[HSE06 hybrid DFT] baddeleyite-type HfO2, C interstitial defect (C_i), net spin 0 μB at charge +4 and 1 μB at charge +3, in a metastable form at charge +3 (remark: one charge is never the lowest (negative U); the host also self-traps holes; from an extrapolated curve; such barriers missed their lab check, and real ones can be far lower): Marcus capture barrier (hole capture at charge +3) = 2.48 eV